Simulation summary

| formula | case | theory | remark | Al 2p3/2 XPS binding energy referred to the vacuum level of the surface before adsorption and calibrated to a single measured peak [eV] |
|---|---|---|---|---|
| bare α-Al2O3(0001) | surface Al atom (bonded to 3 O, and to Br of the adsorbate; 0.5 Å above the adsorbate-free surface's top heavy atom) beside reacted SiBr4 (split into Br3Si (on Al and O) and Br (on Al)), coverage 0.73 per nm² | PBEsol ΔSCF on r2SCAN+rVV10 geometries | its lab check passed, but had no case like this; its calibration, in a metal, may not carry over; other products may be lower | 77.77 |